G0W0@ωB97X-D3(BJ)//ωB97X-D3(BJ) gives gaseous C2H6 (name: ethane) (remark: not checked against measurements) a vertical ionization energy from occupied level 4 (counted from the HOMO, degenerate levels as one) of 20.8 eV and a vertical ionization energy from occupied level 5 (counted from the HOMO, degenerate levels as one) of 24.5 eV.